Formula  Symmetry  Theory  ρ [g/cm³]  Nearest-neighbor distance averaged over all atoms [angstrom]  a [angstrom]  b-axis lattice constant [angstrom]  Cell parameter along the c axis [angstrom]  Average distance from the Ge site to its 6 nearest neighbors [angstrom]
orthorhombic Pb3Ge3STe5  Pmmm, orthorhombic  r2SCAN  6.950  3.065  4.406  6.190  13.22  3.112